Simulation summary

hexagonal hafnium lead carbide (Hf2PbC) (P6_3/mmc) (no grain boundaries, completely diffuse surface scattering, orientation average) was studied in PBEsol + a Boltzmann size-effect model (remark: not checked against measurements; its bulk resistivity comes from a calculation that missed its lab check), where its 295 K resistivity of a 5 nm-thick film equals 41.9 micro-ohm cm, its 295 K resistivity of a 10 nm-thick film equals 32.2 micro-ohm cm, its 295 K resistivity of a 20 nm-thick film equals 27.1 micro-ohm cm and its 295 K resistivity of a 50 nm-thick film equals 24.1 micro-ohm cm. trigonal CuNiSb2 (P-3m1) (J ⟂ [-12-10] within the (10-10) surface plane, single crystal, Fuchs-Sondheimer-type diffuse surfaces with p = 0) was studied in r2SCAN + a Boltzmann size-effect model (remark: not checked against measurements; its bulk resistivity comes from a calculation that missed its lab check), where its 295 K resistivity of a 5 nm-thick film equals 29.6 micro-ohm cm, its 295 K resistivity of a 10 nm-thick film equals 22.1 micro-ohm cm and its 295 K resistivity of a 20 nm-thick film equals 17.8 micro-ohm cm. Within r2SCAN + a Boltzmann size-effect model, cubic diiridium phosphide (Ir2P) (Fm-3m) (J ⟂ [110] within the (001) surface plane, single crystal, Fuchs-Sondheimer-type diffuse surfaces with p = 0) (remark: not checked against measurements; its bulk resistivity comes from a calculation that missed its lab check; the lattice has imaginary phonons at 295 K in one or more functionals) is found to have a 295 K resistivity of a 5 nm-thick film of 10.8 micro-ohm cm, a 295 K resistivity of a 10 nm-thick film of 7.48 micro-ohm cm and a 295 K resistivity of a 20 nm-thick film of 5.62 micro-ohm cm. CrB-type molybdenum monoboride (J ⟂ [001] within the (100) surface plane, single crystal, Fuchs-Sondheimer-type diffuse surfaces with p = 0) was studied in r2SCAN + a Boltzmann size-effect model (remark: not checked against measurements; its bulk resistivity comes from a calculation that missed its lab check), where its 295 K resistivity of a 5 nm-thick film equals 18.3 micro-ohm cm, its 295 K resistivity of a 10 nm-thick film equals 15.3 micro-ohm cm and its 295 K resistivity of a 20 nm-thick film equals 13.8 micro-ohm cm. Within r2SCAN + a Boltzmann size-effect model, Ni3Si (Pm-3m) ((111) top surface, current along [10-1], single crystal with fully diffuse surfaces) (remark: not checked against measurements; its bulk resistivity comes from a calculation that missed its lab check) is found to have a 295 K resistivity of a 5 nm-thick film of 63.6 micro-ohm cm, a 295 K resistivity of a 10 nm-thick film of 49.8 micro-ohm cm and a 295 K resistivity of a 20 nm-thick film of 42.4 micro-ohm cm. titanium tin carbide MAX phase (P6_3/mmc) ((0001) surface orientation, [11-20] transport direction, no grain boundaries, purely diffuse surface scattering) was studied in r2SCAN + a Boltzmann size-effect model (remark: not checked against measurements; its bulk resistivity comes from a calculation that missed its lab check), where its 295 K resistivity of a 5 nm-thick film equals 15.3 micro-ohm cm, its 295 K resistivity of a 10 nm-thick film equals 13.2 micro-ohm cm and its 295 K resistivity of a 20 nm-thick film equals 12.0 micro-ohm cm. L10 CuAu (P4/mmm) ((100) top surface, current in that plane and perpendicular to [010], single crystal with fully diffuse surfaces) was studied in RPBE + a Boltzmann size-effect model (remark: not checked against measurements; its bulk resistivity comes from a calculation that missed its lab check; the lattice has imaginary phonons at 295 K in one or more functionals), where its 295 K resistivity of a 5 nm-thick film equals 14.8 micro-ohm cm, its 295 K resistivity of a 10 nm-thick film equals 9.39 micro-ohm cm and its 295 K resistivity of a 20 nm-thick film equals 6.43 micro-ohm cm. Within r2SCAN + a Boltzmann size-effect model, Mo3B2 (P4/mbm) ((111) top surface, current along [10-1], single crystal with fully diffuse surfaces) (remark: not checked against measurements; its bulk resistivity comes from a calculation that missed its lab check) is found to have a 295 K resistivity of a 5 nm-thick film of 28.2 micro-ohm cm, a 295 K resistivity of a 10 nm-thick film of 24.4 micro-ohm cm and a 295 K resistivity of a 20 nm-thick film of 22.5 micro-ohm cm. hexagonal Pd5Ca (P6/mmm) (no grain boundaries, completely diffuse surface scattering, orientation average) was studied in r2SCAN + a Boltzmann size-effect model (remark: not checked against measurements; its bulk resistivity comes from a calculation that missed its lab check), where its 295 K resistivity of a 5 nm-thick film equals 31.1 micro-ohm cm, its 295 K resistivity of a 10 nm-thick film equals 25.5 micro-ohm cm, its 295 K resistivity of a 20 nm-thick film equals 22.6 micro-ohm cm and its 295 K resistivity of a 50 nm-thick film equals 21.0 micro-ohm cm. Within r2SCAN+SOC + a Boltzmann size-effect model, tetragonal Ni2LuGe2 (I4/mmm) (no grain boundaries, completely diffuse surface scattering, orientation average) (remark: not checked against measurements; its bulk resistivity comes from a calculation that missed its lab check) is found to have a 295 K resistivity of a 5 nm-thick film of 37.8 micro-ohm cm, a 295 K resistivity of a 10 nm-thick film of 31.8 micro-ohm cm, a 295 K resistivity of a 20 nm-thick film of 28.6 micro-ohm cm and a 295 K resistivity of a 50 nm-thick film of 26.8 micro-ohm cm. hexagonal AlTa3C2 (P6_3/mmc) (no grain boundaries, completely diffuse surface scattering, orientation average) was studied in RPBE + a Boltzmann size-effect model (remark: not checked against measurements; its bulk resistivity comes from a calculation that missed its lab check), where its 295 K resistivity of a 5 nm-thick film equals 93.4 micro-ohm cm, its 295 K resistivity of a 10 nm-thick film equals 63.8 micro-ohm cm, its 295 K resistivity of a 20 nm-thick film equals 47.0 micro-ohm cm and its 295 K resistivity of a 50 nm-thick film equals 35.8 micro-ohm cm. Within r2SCAN + a Boltzmann size-effect model, orthorhombic IrZr (Cmcm) (no grain boundaries, completely diffuse surface scattering, orientation average) (remark: not checked against measurements; its bulk resistivity comes from a calculation that missed its lab check) is found to have a 295 K resistivity of a 5 nm-thick film of 48.7 micro-ohm cm, a 295 K resistivity of a 10 nm-thick film of 35.6 micro-ohm cm, a 295 K resistivity of a 20 nm-thick film of 28.4 micro-ohm cm and a 295 K resistivity of a 50 nm-thick film of 23.9 micro-ohm cm. orthorhombic RuSb (Pnma) (J ⟂ [010] within the (001) surface plane, single crystal, Fuchs-Sondheimer-type diffuse surfaces with p = 0) was studied in r2SCAN + a Boltzmann size-effect model (remark: not checked against measurements; its bulk resistivity comes from a calculation that missed its lab check), where its 295 K resistivity of a 5 nm-thick film equals 117 micro-ohm cm, its 295 K resistivity of a 10 nm-thick film equals 106 micro-ohm cm and its 295 K resistivity of a 20 nm-thick film equals 101 micro-ohm cm. ZrAu3 (Pmmn) ((110) top surface, current along [001], single crystal with fully diffuse surfaces, with the a axis shorter than b) was studied in r2SCAN + a Boltzmann size-effect model (remark: not checked against measurements; its bulk resistivity comes from a calculation that missed its lab check), where its 295 K resistivity of a 5 nm-thick film equals 60.0 micro-ohm cm, its 295 K resistivity of a 10 nm-thick film equals 51.1 micro-ohm cm and its 295 K resistivity of a 20 nm-thick film equals 46.6 micro-ohm cm. α-ThSi2-type LaSi2 (I41/amd) ((111) top surface, current along [1-10], single crystal with fully diffuse surfaces) was studied in r2SCAN + a Boltzmann size-effect model (remark: not checked against measurements; its bulk resistivity comes from a calculation that missed its lab check), where its 295 K resistivity of a 5 nm-thick film equals 36.9 micro-ohm cm, its 295 K resistivity of a 10 nm-thick film equals 29.5 micro-ohm cm and its 295 K resistivity of a 20 nm-thick film equals 25.6 micro-ohm cm. A15 AlMo3 (Pm-3n) (no grain boundaries, completely diffuse surface scattering, orientation average) was studied in RPBE + a Boltzmann size-effect model (remark: not checked against measurements; its bulk resistivity comes from a calculation that missed its lab check), where its 295 K resistivity of a 5 nm-thick film equals 37.3 micro-ohm cm, its 295 K resistivity of a 10 nm-thick film equals 30.0 micro-ohm cm, its 295 K resistivity of a 20 nm-thick film equals 26.4 micro-ohm cm and its 295 K resistivity of a 50 nm-thick film equals 24.4 micro-ohm cm. Al2NiSc (Cmcm) ((100) top surface, current along [001], single crystal with fully diffuse surfaces) was studied in r2SCAN + a Boltzmann size-effect model (remark: not checked against measurements; its bulk resistivity comes from a calculation that missed its lab check), where its 295 K resistivity of a 5 nm-thick film equals 55.3 micro-ohm cm, its 295 K resistivity of a 10 nm-thick film equals 41.1 micro-ohm cm and its 295 K resistivity of a 20 nm-thick film equals 33.0 micro-ohm cm. Within r2SCAN + a Boltzmann size-effect model, CaAg (Cmcm) ((101) top surface, current in that plane and perpendicular to [10-1], single crystal with fully diffuse surfaces) (remark: not checked against measurements; its bulk resistivity comes from a calculation that missed its lab check) is found to have a 295 K resistivity of a 5 nm-thick film of 32.8 micro-ohm cm, a 295 K resistivity of a 10 nm-thick film of 23.4 micro-ohm cm and a 295 K resistivity of a 20 nm-thick film of 18.2 micro-ohm cm. Within r2SCAN + a Boltzmann size-effect model, niobium (Nb) (J ⟂ [100] within the (001) surface plane, single crystal, Fuchs-Sondheimer-type diffuse surfaces with p = 0) (remark: the phonons aren't converged) is found to have a 295 K resistivity of a 5 nm-thick film of 24.2 micro-ohm cm, a 295 K resistivity of a 10 nm-thick film of 21.8 micro-ohm cm and a 295 K resistivity of a 20 nm-thick film of 20.6 micro-ohm cm. Heusler SnNi2Mg (J ⟂ [1-10] within the (110) surface plane, single crystal, Fuchs-Sondheimer-type diffuse surfaces with p = 0) was studied in r2SCAN + a Boltzmann size-effect model (remark: not checked against measurements; its bulk resistivity comes from a calculation that missed its lab check), where its 295 K resistivity of a 5 nm-thick film equals 16.6 micro-ohm cm, its 295 K resistivity of a 10 nm-thick film equals 13.1 micro-ohm cm and its 295 K resistivity of a 20 nm-thick film equals 11.0 micro-ohm cm. NaTl-type LiZn (Fd-3m) (averaged over orientations, single crystal with fully diffuse surfaces) was studied in r2SCAN + a Boltzmann size-effect model (remark: not checked against measurements; its bulk resistivity comes from a calculation that missed its lab check), where its 295 K resistivity of a 5 nm-thick film equals 15.1 micro-ohm cm, its 295 K resistivity of a 10 nm-thick film equals 11.3 micro-ohm cm, its 295 K resistivity of a 20 nm-thick film equals 9.22 micro-ohm cm and its 295 K resistivity of a 50 nm-thick film equals 7.99 micro-ohm cm. Within r2SCAN + a Boltzmann size-effect model, L21 ZnNi2Ge (no grain boundaries, completely diffuse surface scattering, orientation average) (remark: not checked against measurements; its bulk resistivity comes from a calculation that missed its lab check) is found to have a 295 K resistivity of a 5 nm-thick film of 22.2 micro-ohm cm, a 295 K resistivity of a 10 nm-thick film of 18.2 micro-ohm cm, a 295 K resistivity of a 20 nm-thick film of 16.2 micro-ohm cm and a 295 K resistivity of a 50 nm-thick film of 14.9 micro-ohm cm. tetragonal Ag2CaGe2 (I4/mmm) (no grain boundaries, completely diffuse surface scattering, orientation average) was studied in RPBE + a Boltzmann size-effect model (remark: not checked against measurements; its bulk resistivity comes from a calculation that missed its lab check), where its 295 K resistivity of a 5 nm-thick film equals 31.1 micro-ohm cm, its 295 K resistivity of a 10 nm-thick film equals 23.2 micro-ohm cm, its 295 K resistivity of a 20 nm-thick film equals 18.9 micro-ohm cm and its 295 K resistivity of a 50 nm-thick film equals 16.3 micro-ohm cm. Within PBEsol + a Boltzmann size-effect model, cubic In3Mg (Pm-3m) (no grain boundaries, completely diffuse surface scattering, orientation average) (remark: not checked against measurements; its bulk resistivity comes from a calculation that missed its lab check) is found to have a 295 K resistivity of a 5 nm-thick film of 16.0 micro-ohm cm, a 295 K resistivity of a 10 nm-thick film of 11.9 micro-ohm cm, a 295 K resistivity of a 20 nm-thick film of 9.58 micro-ohm cm and a 295 K resistivity of a 50 nm-thick film of 8.21 micro-ohm cm. hexagonal Pt5Ca (P6/mmm) (no grain boundaries, completely diffuse surface scattering, orientation average) was studied in r2SCAN + a Boltzmann size-effect model (remark: not checked against measurements; its bulk resistivity comes from a calculation that missed its lab check), where its 295 K resistivity of a 5 nm-thick film equals 30.9 micro-ohm cm, its 295 K resistivity of a 10 nm-thick film equals 24.5 micro-ohm cm, its 295 K resistivity of a 20 nm-thick film equals 21.2 micro-ohm cm and its 295 K resistivity of a 50 nm-thick film equals 19.3 micro-ohm cm. Within r2SCAN + a Boltzmann size-effect model, Li (Fm-3m) ((111) top surface, current in that plane and perpendicular to [10-1], single crystal with fully diffuse surfaces) is found to have a 295 K resistivity of a 5 nm-thick film of 18.1 micro-ohm cm, a 295 K resistivity of a 10 nm-thick film of 13.7 micro-ohm cm and a 295 K resistivity of a 20 nm-thick film of 11.2 micro-ohm cm. ThCr2Si2-type Co2ScSi2 (J ⟂ [010] within the (100) surface plane, single crystal, Fuchs-Sondheimer-type diffuse surfaces with p = 0) was studied in r2SCAN + a Boltzmann size-effect model (remark: not checked against measurements; its bulk resistivity comes from a calculation that missed its lab check), where its 295 K resistivity of a 5 nm-thick film equals 17.3 micro-ohm cm, its 295 K resistivity of a 10 nm-thick film equals 13.2 micro-ohm cm and its 295 K resistivity of a 20 nm-thick film equals 11.0 micro-ohm cm. Within r2SCAN + a Boltzmann size-effect model, tetragonal Al3Ru2 (I4/mmm) (J ⟂ [010] within the (100) surface plane, single crystal, Fuchs-Sondheimer-type diffuse surfaces with p = 0) (remark: not checked against measurements; its bulk resistivity comes from a calculation that missed its lab check) is found to have a 295 K resistivity of a 5 nm-thick film of 57.4 micro-ohm cm, a 295 K resistivity of a 10 nm-thick film of 40.1 micro-ohm cm and a 295 K resistivity of a 20 nm-thick film of 30.6 micro-ohm cm. Within r2SCAN+SOC + a Boltzmann size-effect model, MnP-type PdSi (Pnma) (averaged over orientations, single crystal with fully diffuse surfaces) (remark: not checked against measurements; its bulk resistivity comes from a calculation that missed its lab check) is found to have a 295 K resistivity of a 5 nm-thick film of 29.4 micro-ohm cm, a 295 K resistivity of a 10 nm-thick film of 22.5 micro-ohm cm, a 295 K resistivity of a 20 nm-thick film of 18.8 micro-ohm cm and a 295 K resistivity of a 50 nm-thick film of 16.7 micro-ohm cm. Within r2SCAN + a Boltzmann size-effect model, tetragonal Ir2YSi2 (I4/mmm) (J ⟂ [1-11] within the (110) surface plane, single crystal, Fuchs-Sondheimer-type diffuse surfaces with p = 0) (remark: not checked against measurements; its bulk resistivity comes from a calculation that missed its lab check) is found to have a 295 K resistivity of a 5 nm-thick film of 33.9 micro-ohm cm, a 295 K resistivity of a 10 nm-thick film of 28.0 micro-ohm cm and a 295 K resistivity of a 20 nm-thick film of 24.7 micro-ohm cm. Within r2SCAN + a Boltzmann size-effect model, D022 titanium trialuminide ((110)-oriented D0_22 single crystal, current direction [1-11], completely diffuse boundary scattering at the surfaces) (remark: not checked against measurements; its bulk resistivity comes from a calculation that missed its lab check) is found to have a 295 K resistivity of a 5 nm-thick film of 19.3 micro-ohm cm, a 295 K resistivity of a 10 nm-thick film of 14.9 micro-ohm cm and a 295 K resistivity of a 20 nm-thick film of 12.5 micro-ohm cm. Within r2SCAN+SOC + a Boltzmann size-effect model, CsCl-type MgRh (Pm-3m) (averaged over orientations, single crystal with fully diffuse surfaces) (remark: not checked against measurements; its bulk resistivity comes from a calculation that missed its lab check) is found to have a 295 K resistivity of a 5 nm-thick film of 11.4 micro-ohm cm, a 295 K resistivity of a 10 nm-thick film of 8.10 micro-ohm cm, a 295 K resistivity of a 20 nm-thick film of 6.25 micro-ohm cm and a 295 K resistivity of a 50 nm-thick film of 5.08 micro-ohm cm.